Calculated properties

1. Mn substituting for Ti at the (011) twin boundary in C54 TiSi2, one solute atom per 1.13 nm², with a the shortest axis and c the longest: RPBE (remark: not checked against measurements) Rice-Wang embrittlement energy per solute atom, signed negative for embrittlers and positive for cohesion enhancers, solute at its lowest-energy site on either fracture surface -0.69 eV
2. bare Ru(0001), surface Ru atom (bonded to 9 Ru, and to Cl of the adsorbate; level with the adsorbate-free surface's top heavy atom; one of 5 alike) beside the adsorbed product of the step TaCl5 → TaCl4* + Cl*, coverage 0.99 per nm²: PBEsol ΔSCF on r²SCAN+rVV10 geometries (remark: its lab check passed, but had no case like this; the product may have lower forms) EB(Ru 3d5/2) (EF = 0, calibrated to one experimental line) 279.77 eV, Ru 3d5/2 binding energy shift relative to the substrate peak -0.22 eV
3. β-ZrF4(100), ligand transfer F* + SiCl4 → Cl* + SiFCl3, which hands Cl to a top Zr atom (originally bonded to 6 F), 1.54 nm² cell: transition-state theory on r²SCAN+rVV10 (remark: this method missed its lab check on barriers) log10 of the reaction rate per free site (s⁻¹) from the gas at 1 Torr and 150 °C -4.0, log10 of the reaction rate per free site (s⁻¹) from the gas at 1 Torr and 250 °C -3.2, log10 of the reaction rate per free site (s⁻¹) from the gas at 1 Torr and 350 °C -2.6, log10 k (k in s⁻¹) at 150 °C, starting from the adsorbed state 1.6, log10 k (k in s⁻¹) at 250 °C, starting from the adsorbed state 3.5, log10 k (k in s⁻¹) at 350 °C, starting from the adsorbed state 4.7
4. the gas-phase oxidative addition Ru(CO)4 + CH4 → RuH(CH3)(CO)4: r²SCAN-D4//ωB97X-D3(BJ) (remark: the same calculation in ωB97M-V missed its lab check on transition metals' reaction enthalpies) 298 K reaction enthalpy -20.4 kJ/mol
5. CC(O)O adsorbate on Mo(321): optB88-vdW//rev-vdW-DF2 (remark: the same calculation in rev-vdW-DF2 missed its lab check) ΔE_form with CH4, H2O and H2 gases as the energy reference 0.81 eV
6. amorphous In-Ga-Zn-O (In:Ga:Zn = 2:1:3), In atom (bonded to 4 O and 1 H; to 5 O without the defect; 1.79 Å from the defect) at an O vacancy holding one H (charge +1; as H on metal; the missing O was bonded to 2 In and 2 Zn; nearest metals In at 1.9 Å, Zn at 1.9 Å, In at 2.4 Å, Zn at 2.4 Å and Zn at 3.7 Å): r2SCAN meta-GGA (remark: such values missed their lab check, which had only other elements; a learned potential made the glass) ¹¹⁵In nuclear quadrupole coupling constant (C_Q) -273 MHz, quadrupolar asymmetry 0.58
7. freestanding (010)-oriented Hf0.5Zr0.5O2 thin film 2 cation layers thick, cut from the ferroelectric orthorhombic Pca2_1 phase, polar axis c, Hf and Zr in alternate planes, in-plane lattice relaxed, with areas as cut, bare: r²SCAN+rVV10 (remark: not checked against measurements; the film left that phase as it relaxed, and what it became depends on the search) slab energy in excess of the bulk crystal divided by the total area of both surfaces 1.926 J m-2, E_rel (reference: bulk monoclinic P21/c) 1635.1 meV per cation, magnitude of the vacuum potential step across the slab 0.00 eV
8. isolated neutral H–Cu diatomic system, ΔE = E_pair − ΣE_atom, lowest electronic state identified: scalar-relativistic ωB97M-V (remark: not checked against measurements) pair potential V(r) at r = 0.05 Å 5742.6 eV, pair potential V(r) at r = 0.07 Å 3616.5 eV, pair potential V(r) at r = 0.1 Å 2130.2 eV, pair potential V(r) at r = 0.125 Å 1496.3 eV, pair potential V(r) at r = 0.15 Å 1101.9 eV, pair potential V(r) at r = 0.2 Å 644.8 eV
9. normal As–As bond in the vicinity of the In0.5Ga0.5As(001)/Al2O3 interface (In0.5Ga0.5As with As termination), 1.2 Å into the In0.5Ga0.5As from interface 1, the upper As-terminated (001) face of In0.5Ga0.5As against Al2O3, total charge +1, reaction: among the atoms of As-H-As, a step that breaks As-As and As-H and forms As-As, O-H and Al-O: HSE06 + transition-state theory with a kT/h prefactor (remark: one path at one site in one model; a more direct path may be much lower; more than one step, with one saddle converged; not checked against measurements) log10(kf/s⁻¹) with zero-point energy correction at 125 °C -16.2, log10(kf/s⁻¹) with zero-point energy correction at 400 °C -4.1
10. clean tungsten (110) surface, reaction C5H13O2Si* + H2O → C5H14O3Si + H* at a full inhibitor layer of trimethoxy(propyl)silane (bound by Si(nPr)(OMe)3 → SiC5H13O2* + CH2O* + ½ H2; 2.0 per nm²), 10 Pa gas pressure, 1.48 nm² cell: transition-state theory on r²SCAN+rVV10 (remark: this method missed its lab check on layers' densities and losses; a lower path may exist; other bonds change too; the reference surface relaxed to a lower form; with estimated vibrations) log10 of the prefactor of the reaction from the adsorbed state in s⁻¹ at 250 °C 13.4, log10 of the surface reaction rate constant relative to the adsorbed state, k in s⁻¹, T = 250 °C 2.3
11. pristine RuAl (110) facet, C atom (in C2H5; bonded to 2 H and C, and to 2 Ru of the surface) of reacted ZnEt2 (split into C2H5Zn (on Ru) and C2H5 (on Ru)), surface coverage 1.00 nm⁻²: RPBE ΔSCF on r²SCAN+rVV10 geometries (remark: its lab check passed, but had no case like this; other products may be lower) EB(C 1s) (EF = 0, calibrated to one experimental line) 284.71 eV
12. a-InGaZnO4 model prepared by cooling at 3 K/ps, In atom (bonded to 6 O; 2.66 Å from the defect) at interstitial H (charge +1; as a hydroxyl; nearest metals Zn at 2.4 Å, In at 2.6 Å, In at 2.7 Å, In at 2.8 Å and In at 2.8 Å): LAK on r²SCAN geometries (remark: such values missed their lab check, which had only other elements; a learned potential made the glass) ¹¹⁵In nuclear quadrupole coupling constant (C_Q) -176 MHz
13. a-Si3N4 slab terminated by NH2 (4.3 nm⁻²) and NH (4.3 nm⁻²), reaction C4H7O2* + H2 → nPrCOOH + H* at a full inhibitor layer of butanoic acid (bound by nPrCOOH + NH2* → C4H7O2* + NH3; 4.3 per nm²), 10 Pa gas pressure, 1.16 nm² cell: transition-state theory on rev-vdW-DF2//r²SCAN+rVV10 (remark: r2SCAN+rVV10 missed its lab check on layers' densities and losses; its edge-sharing tetrahedra may be unusually reactive; one patch of a glass that a learned potential made; the loss may only thin the layer; the slab has a lower form) log10 of the net rate per site in s⁻¹ at 150 °C, ignoring competing reactions -19.0, log10 of the net rate per site in s⁻¹ at 250 °C, ignoring competing reactions -14.9, log10 of the net rate per site in s⁻¹ at 350 °C, ignoring competing reactions -12.2, log10 of the net rate per site in s⁻¹ at 450 °C, ignoring competing reactions -10.2
14. gas-phase reaction Ta(NEt)(OiPr)3 → Ta(NEt)(OiPr)2 + OiPr: r²SCAN-D4//PBE0-D3(BJ) (remark: not checked against measurements) bond dissociation enthalpy (BDE) at 298 K 468.1 kJ/mol
15. SiBrN(CH3)2 adsorbed on Si-terminated ZrSi2(021) (axes c < a < b): rev-vdW-DF2 shortest Si-Si bond length at the adsorbate/surface interface 2.39 Å, nearest surface Zr distance from adsorbate Si 3.30 Å, intra-adsorbate C–N bond length 1.46 Å, intra-adsorbate N–Si bond length 1.72 Å, intra-adsorbate Si–Br bond length 2.33 Å
16. surface reaction CH3O_ads → CH3_ads + O_ads on NiAl(110), Al/Ni termination: optB88-vdW//rev-vdW-DF2 (remark: the same calculation in rev-vdW-DF2 missed its lab check) activation barrier relative to the adsorbed reactant 1.43 eV